Simulation summary

orthorhombic InAl2P3 [Imm2], (100) slab, 4.0 Å film
functional: LDA
electron affinity: 3.90 eV

CrO2, (001)-oriented slab, about 7 Å thick
functional: PBE
electron affinity: 6.21 eV

beta-GaSe, nanosheet, 1 layer
functional: MS2
electron affinity: 3.58 eV
experiment: GaSe (phase not stated): electron affinity 3.35 eV

BiAsSeTe2, nanosheet
functional: revTPSS
remark: doubtful
electron affinity: 4.86 eV